Calculated properties

According to DFT (PBEsol), the band of the Si-H stretch of SiH bonded to three Si (2 modes per cell) at the reacting site before the step BH3(g) → BH2* + H* (at two bonded surface atoms (bare Si and bare Si)) on Si(110) covered with hydrogen except at the reacting site (lateral cell size 1.3 nm²) has an ω$_{harm}$ (intensity-weighted mean) of 2072 1/cm. According to PBEsol at r²SCAN's lattice, nitrogen at the oxygen position next to an interstitial copper atom in alpha-quartz SiO$_{2}$ [P3$_{2}$21] (charge +2, C1 symmetry, local vibrational mode: the only one, in a phonon gap) (remark: its lab check passed, but had no case like this) has a harmonic wavenumber ν̃ of 953 1/cm.